Calculated properties

[RPBE on r2SCAN+rVV10 geometries] ferroelectric Pca2_1 Hf0.5Zr0.5O2(001) film sandwiched between Mo(110) electrodes under short-circuit conditions, 10 cation layers thick, ordered alloy, bcc Mo strained to match the film, abrupt interfaces, single domain, polarization referenced to cubic fluorite (remark: the same calculation in HSE06 missed its lab check): n-type Schottky barrier with polarisation pointing away from the interface = 1.45 eV, conduction-band offset from the electrode Fermi level (P toward the interface) = 1.27 eV, p-type SBH (polarization away from the interface) = 2.69 eV, p-type SBH (polarization into the interface) = 2.87 eV